First-principles data

Crystal & Space group & Case & Method & WF [eV] \\
\hline
AuCu2Sn3 & P-3m1 & (10-10) surface, 10.9 Å film & HSE12s & 4.44 \\
LuNi & - & (010) film, about 8 Å thick & DFT (r2SCAN) & 3.70 \\
monoclinic Nb2W6Mo3 (100) surface & C2/m & thickness t = 14.2 Å & DFT-PBEsol & 4.26 \\
Sc3BC3 & P4/mmm & (110) surface, 11.7 Å film & r²SCAN+rVV10 & 3.81 \\